Calculated properties

Calculations on GaAlCuLiSe4 [Aem2, no. 39] with PET-OMAD-S (machine-learned potential) yield a VRH shear modulus G of 21.94 GPa, an isotropic Young's modulus in the Voigt–Reuss–Hill (VRH) scheme of 57.89 GPa, an ω_max(Γ) of the simulation cell of 387.4 cm^-1, an energy relative to the I-4 ordering of -1.255 meV/atom, a Poisson's ratio (Hill) of 0.319 and an isotropic aggregate V_P of 4.250 km/s. Calculations on Nb2Mn3Co [R-3m] with MACE-MPA-0 (machine-learned potential) yield a VRH shear modulus G of 61.21 GPa, an isotropic Young's modulus in the Voigt–Reuss–Hill (VRH) scheme of 163.5 GPa, an elastic constant C11 of 256.0 GPa, an elastic constant C12 of 147.1 GPa, an elastic constant C13 of 111.2 GPa and an elastic constant C33 of 247.4 GPa. Calculations on Pd6AuAg [P4/mmm] with r²SCAN yield a VRH shear modulus G of 50.62 GPa, an isotropic Young's modulus in the Voigt–Reuss–Hill (VRH) scheme of 138.1 GPa, an elastic constant C11 of 209.3 GPa, an elastic constant C12 of 149.8 GPa, an elastic constant C13 of 150.2 GPa and an elastic constant C33 of 208.8 GPa. Calculations on CsNbS2 [P-6m2] with PET-OMat-S (machine-learned potential) yield a VRH shear modulus G of 40.78 GPa, an isotropic Young's modulus in the Voigt–Reuss–Hill (VRH) scheme of 102.3 GPa, an elastic constant C11 of 130.6 GPa, an elastic constant C12 of 51.82 GPa, an elastic constant C13 of 29.86 GPa and an elastic constant C33 of 142.1 GPa.